First-principles data

crystal; symmetry; case; functional; result
zirconium antimonide ZrSb2; Fddd; -; PBEsol; average DOS within approximately ±0.2 eV of the Fermi level 0.645 states/eV per atom
ordered Hf0.375Zr0.625Si; Pm; cell parameters taken from Hf3Ti5Si8; rVV10; average DOS within approximately ±0.4 eV of the Fermi level 0.263 states/eV per atom
magnesium zinc oxide Mg2ZnO3; P-6m2; under biaxial strain of +1% in the (0001) plane, other dimensions fixed; rigid-ion Morse (force field); "strain energy 2.215 meV/atom; average in-plane normal stress (+ tensile, − compressive) 3.091 GPa"
Ti2Fe4SnC; P4/mmm; at 8 GPa; PBEsol; cell volume per atom 11.1 Å^3/atom